Simulation summary

| Formula | Space group | Case | Method | Remark | Result |
|---|---|---|---|---|---|
| rearranged form of bare β-Si3N4(0001) | - | recoil ejection of N from the surface, kick 50° from the outward normal at a random open azimuth to the N atom, which has 2 N-Si bonds to the surface and is outermost, 1.50 nm² cell at 0 K, one trajectory after a recoil of 10.76 eV | r²SCAN molecular dynamics | - | greatest force pulling the N back 5.37 eV/Å; rise of the N at the greatest force 0.80 Å; angle of its flight from the normal (as the N comes clear) 69 degrees; kinetic energy of its lateral motion (as the N comes clear) 1.47 eV; kinetic energy of the slab (as the N comes clear) 0.77 eV; largest displacement in the slab (as the N comes clear) 0.66 Å |
| dissociation of NH2* into NH* and H* on N-terminated ε-TaN(10-11) | - | - | rev-vdW-DF2 | this method missed its lab check | activation barrier from the adsorbed reactant 1.00 eV |
| adsorbate-free Co (0001) facet | - | C atom (bonded to 3 H and Si; one of 3 alike) of intact adsorbed SiMe3(NMe2), adsorption density 1.19 nm⁻² | r²SCAN on r²SCAN+rVV10 geometries | the hole is probably overscreened in this small cell | Bader charge of C (with the core hole, counting its charge) -1.46 e; adsorbate's gain of Bader electrons with the core hole (which overstates the charge transfer) 0.37 |
| amorphous InGaZnO4 | - | O atom (bonded to 1 Ga and 3 Zn; 2.37 Å from the defect) at interstitial H (charge -1; as a hydroxyl; nearest metals Zn at 2.1 Å, Ga at 2.4 Å, In at 2.5 Å, Zn at 2.6 Å and Zn at 2.7 Å) | LAK on r²SCAN geometries | such values missed their lab check; a learned potential made the glass; metals trap two of the electrons, and in HSE06 such forms are almost never as stable as charge +1; includes a lasting rearrangement of the glass; the sign means little, as η is near 1 | quadrupole coupling C_Q of ¹⁷O -1.38 MHz |
| bond scission of adsorbed SiHF2 that gives SiHF* and F* on molybdenum (111) | - | - | r²SCAN+rVV10//rev-vdW-DF2 | the same calculation in rev-vdW-DF2 missed its lab check | activation barrier from the adsorbed reactant 0.50 eV |
| dimer-reconstructed Si(100)-(2×1) surface with each dimer atom capped by one Br | - | etch step Br2(g) → Br (near the surface, with no covalent bond to it) + Br (on its neighbour Si), with none of the surface's bonds parted, where Br isn't free, but shares its unpaired electron with Br, 2.9 Å away (the first reaction of Br2 near the Si-Si back bond of (*Si)2(*SiBr)SiBr), surface unit cell of 1.18 nm² | RPBE//r²SCAN+rVV10 | not checked against measurements | adsorption energy before reaction (negative if bound) 0.11 eV |
| the reaction CHC* → CH* + C* on Ru(10-11) | - | - | rev-vdW-DF2 | - | C-C distance in the transition state (breaking bond) 1.92 Å; magnitude of the transition state's imaginary frequency (rigid slab) 368 cm-1; net Bader charge on the adsorbate in the transition state -1.02 e; zero-point correction to the forward barrier -0.05 eV |
| orthorhombic palladium monosilicide | Pnma, No. 62 | Si excess of 0.2 at.% | PBEsol + transition-state theory with r²SCAN vibrations | the same calculation in r2SCAN missed its lab check on diffusion in compounds; a lower path may exist | Arrhenius activation energy at 300 °C of the net-transport (not tracer) diffusivity of whole formula units (along a) 2.70 eV; log10 of the net-transport (not tracer) diffusivity of whole formula units in cm²/s at 100 °C (along a) -36.6; log10 of the net-transport (not tracer) diffusivity of whole formula units in cm²/s at 300 °C (along a) -24.0; log10 of the net-transport (not tracer) diffusivity of whole formula units in cm²/s at 400 °C (along a) -20.6 |
| gas-phase dissociative electron attachment e⁻ + SiH2Et2 → SiHEt2 + H⁻ | - | - | CCSD(T)//ωB97X-D3(BJ) | not checked against measurements | thermochemical threshold energy at 0 K 3.25 eV |
| the reaction SiH2Cl* → SiHCl* + H* on Co/Si-terminated CoSi2(110) | - | - | optB88-vdW//rev-vdW-DF2 | not checked against measurements | reaction energy (each species adsorbed separately) 0.07 eV |
| free-standing (010) slab of polar orthorhombic (Pca21) Hf0.5Zr0.5O2 with 8 cation layers | - | polarized along c, alternating planes of hafnium and zirconium, 2 oxygen per 27 Å² of each face exchanged for 2 fluorine apiece | HSE06 on r²SCAN+rVV10 geometries | not checked against measurements; the k-mesh can miss a band edge | electron affinity (from the bulk band edge, mean of both faces) 2.87 eV |
| Pca2₁ ZrO2 with Sc on 3.12% and Nb on 3.12% of the cation sites | - | zero stress, one Zr30ScNbO64 special quasirandom structure (SQS) | r²SCAN+rVV10 | not checked against measurements | Hill bulk modulus 208 GPa; Hill shear modulus 109 GPa |